formula; symmetry; case; method; result
Ag2Zn; No. 69; -; PBEsol; lowest optical-branch frequency at the BZ center (negative for an imaginary mode) 104.0 cm-1
AgAlTe2; No. 115; -; PBEsol; lowest optical-branch frequency at the BZ center (negative for an imaginary mode) 38.51 cm-1
ordered Ga0.75Al0.25Sb0.75As0.25; No. 8; -; PET-OMAD-S (machine-learned potential); lowest optical-branch frequency at the BZ center (negative for an imaginary mode) 46.79 cm-1
KAlO2; No. 33; in the AgAlO2 lattice; PBEsol; lowest optical-branch frequency at the BZ center (negative for an imaginary mode) -56.03 cm-1
CaCu; No. 63; in the CaAu lattice; LDA; lowest optical-branch frequency at the BZ center (negative for an imaginary mode) 124.8 cm-1
BiTeF; No. 186; (0001)-plane biaxial strain: -2%; PBEsol; "lowest optical-branch frequency at the BZ center (negative for an imaginary mode) 11.67 cm-1; mean clamped-ion dielectric constant 9.405; polarization-averaged long-wavelength refractive index 3.067"
AlB4P3As2; No. 160; -; PET-OMAD-S (machine-learned potential); lowest optical-branch frequency at the BZ center (negative for an imaginary mode) 82.05 cm-1
MgYSn2; No. 123; sheared by +2.25% between the [001] and [110] axes; r²SCAN; lowest optical-branch frequency at the BZ center (negative for an imaginary mode) 82.46 cm-1
c-Zr3N4; -; under biaxial strain of +2% in the (001) plane, other dimensions fixed; HSE06; lowest optical-branch frequency at the BZ center (negative for an imaginary mode) 114.3 cm-1
VNb2C2; No. 71; -; MACE-MPA-0 (machine-learned potential); lowest optical-branch frequency at the BZ center (negative for an imaginary mode) 178.7 cm-1
La2Mn2O3Te2; No. 139; -; PBEsol; lowest optical-branch frequency at the BZ center (negative for an imaginary mode) 57.03 cm-1
Li5CuO4; No. 12; under biaxial strain of -1.5% in the (100) plane, other dimensions fixed; MACE-MPA-0 (machine-learned potential); lowest optical-branch frequency at the BZ center (negative for an imaginary mode) 243.0 cm-1
Y2Se3; No. 164; -; HSE12; lowest optical-branch frequency at the BZ center (negative for an imaginary mode) 74.37 cm-1
Hf2TiSe6; R-3; -; r2SCAN+D3(BJ); lowest optical-branch frequency at the BZ center (negative for an imaginary mode) 57.50 cm-1
SrPbCu2O2S2; No. 156; -; rVV10; lowest optical-branch frequency at the BZ center (negative for an imaginary mode) 39.80 cm-1
AuAlSe2; I-42d; -; MACE-MPA-0 (machine-learned potential); lowest optical-branch frequency at the BZ center (negative for an imaginary mode) -27.73 cm-1
LaPdMnGe2; I-4m2; at 20 GPa; MACE-MPA-0 (machine-learned potential); lowest optical-branch frequency at the BZ center (negative for an imaginary mode) 111.7 cm-1
ordered In0.75Al0.25Sb; No. 6; in the Ga3AlSb4 lattice; PET-OMat-S+D3(BJ) (machine-learned potential); lowest optical-branch frequency at the BZ center (negative for an imaginary mode) -29.34 cm-1
CuGeF6; No. 2; under biaxial strain of -1.5% in the (001) plane, other dimensions fixed; SevenNet-0 (machine-learned potential); lowest optical-branch frequency at the BZ center (negative for an imaginary mode) 87.77 cm-1
ordered Al0.25In0.75P0.5As0.25Sb0.25; No. 1; -; r²SCAN; lowest optical-branch frequency at the BZ center (negative for an imaginary mode) 60.78 cm-1
CaLa2Ir; No. 160; -; PBEsol; lowest optical-branch frequency at the BZ center (negative for an imaginary mode) 55.26 cm-1
ordered Ga0.25In0.75Sb0.75As0.25; No. 25; -; r²SCAN; lowest optical-branch frequency at the BZ center (negative for an imaginary mode) 38.62 cm-1
InGa2AsSb2; No. 156; (10-10)-plane biaxial strain: -4.5%; r²SCAN; lowest optical-branch frequency at the BZ center (negative for an imaginary mode) 29.03 cm-1
MgPb5ZnTe7; No. 160; in the MgCd5ZnTe7 lattice; PBEsol; lowest optical-branch frequency at the BZ center (negative for an imaginary mode) -34.37 cm-1